| formula | space group | case | functional | remark | result |
|---|---|---|---|---|---|
| MoTcBr7 | P2_1/m, monoclinic | - | r2SCAN+rVV10 | - | V/N 29 Å^3/atom |
| Sc2Sn | P4/nmm, tetragonal | - | the RPA on formation and cohesion (on r2SCAN's orbitals) | from white Sn | formation energy from exact exchange plus RPA correlation (EXX+RPA) -0.65 eV atom⁻¹ |
| Ti2Co3CuGa2 | Pn-3m, cubic | u: 4.5, double counting: fixed, bands: pbesol, kelvin: 600 | PBEsol+DMFT at 600 K with U = 4.5 eV and a fixed double counting | - | DMFT magnetic-ion character of the band-edge states (lesser of the two edge values, 0 if there is no gap or a broad band defines it) 0.00 % |
| MgBe2N2 | P-3m1 | - | DFT-PBEsol | - | D_calc 3.08 g/cm^3; decomposition energy ΔEd (compound minus competing phases) -95 meV/atom |
| ZnGa2O2 | P2_1/m, monoclinic | - | DFT (r2SCAN) | - | V/N 13 Å^3/atom |
| La4NiSb5 | Cmcm, orthorhombic | - | r2SCAN+rVV10 | - | formation energy from the elements -1.2 eV atom⁻¹ |
| YFeScCrN4 | Imma, orthorhombic | - | DFT (r2SCAN) | the magnetic order is undecided | magnetization M 0.2 μ_B/atom |
| TiRu3B2 | P2_1/m, monoclinic | - | DFT (r2SCAN) | - | magnetization M 0.0 μ_B/atom |